DFT results

Compound; Symmetry; System; Method; Remark; Result; experiment
B2 AlRu; Pm-3m; -; PW91; -; "DOS within ~0.2 eV of EF 0.743 states/eV per atom; ⟨vF⟩ 5.912 10⁵ m/s"; -
Pt1 Sb1; P63/mmc, hexagonal; wurtzite starting geometry; PBEsol; doubtful; "DOS within ~0.2 eV of EF 0.617 states/eV per atom; ⟨vF⟩ 7.008 10⁵ m/s"; -
Ca2AgPb; Amm2; -; PBE; -; "DOS within ~0.2 eV of EF 0.461 states/eV per atom; ⟨vF⟩ 4.379 10⁵ m/s"; -
N2 Ta1 Ti1; Imm2, orthorhombic; -; PBEsol; -; DOS within ~0.2 eV of EF 0.636 states/eV per atom; -
Ni1 Si2; Fm-3m, cubic; -; PBEsol; -; "DOS within ~0.2 eV of EF 0.298 states/eV per atom; ⟨vF⟩ 6.613 10⁵ m/s"; -
Ge2 Pb2 Sc1 Ta1; C2, monoclinic; biaxially strained by +4.5% in the (100) plane; MS2; -; DOS within ~0.2 eV of EF 0.476 states/eV per atom; -
C1 Ge1 Si1 Sn1; R3m, rhombohedral; -; PBE; -; DOS within ~0.2 eV of EF 0.202 states/eV per atom; -
Zr2Pd3AlCl2; I-4m2; -; PBE+D3(BJ); -; DOS within ~0.2 eV of EF 0.533 states/eV per atom; -
C1 Hf1; Fm-3m, cubic; in the TiC lattice; PBEsol; -; "DOS within ~0.2 eV of EF 0.122 states/eV per atom; G_VRH 292.4 GPa; E_Hill 744.8 GPa; c11 1190 GPa; c12 227.0 GPa; c44 207.0 GPa"; unstrained C1 Hf1 (rock salt, Fm-3m): shear modulus = 179 GPa, Young's modulus = 424 GPa
Al1 Co1 Ni1; P3m1, trigonal; -; WC; -; "DOS within ~0.2 eV of EF 1.067 states/eV per atom; ⟨vF⟩ 2.121 10⁵ m/s; DOS spin polarization near EF -34.40 %; largest on-site spin moment 1.068 μ_B"; -
Fe7 Pt1; Im-3m, cubic; in the Fe7Co lattice; WC; -; "DOS within ~0.2 eV of EF 1.122 states/eV per atom; DOS spin polarization near EF 2.72 %; largest on-site spin moment 2.186 μ_B"; -
Co3 Rh3 W2; Amm2, orthorhombic; -; PBE; -; "DOS within ~0.2 eV of EF 0.624 states/eV per atom; DOS spin polarization near EF -10.06 %; largest on-site spin moment 0.627 μ_B"; -
ordered Ta0.75Nb0.25C; Pmmm, orthorhombic; +1.5% [001] uniaxial strain, lateral dimensions fixed; PBEsol; doubtful: the k-mesh, or the interpolation on it, may be too coarse; DOS within ~0.2 eV of EF 0.320 states/eV per atom; -
Co1 Ge1 Ni1 Si1; Pmm2, orthorhombic; biaxially strained by -3% in the (100) plane; PBEsol; doubtful: the average over energy may be far from the value at the Fermi level itself, and can even change the other way; DOS within ~0.2 eV of EF 0.563 states/eV per atom; -
C15 ZrV2; Fd-3m, cubic; biaxially strained by -1.2% in the (001) plane; r2SCAN; -; "DOS within ~0.2 eV of EF 2.043 states/eV per atom; E_strained − E_unstrained -0.064 meV atom⁻¹; avg. in-plane stress (+ = tension) 0.085 GPa"; -
C1 N1 Ta1 Zr1; P3m1, trigonal; -2.4% strain applied along the [1-100] axis; WC; -; "DOS within ~0.2 eV of EF 0.691 states/eV per atom; ⟨vF⟩ 3.064 10⁵ m/s"; -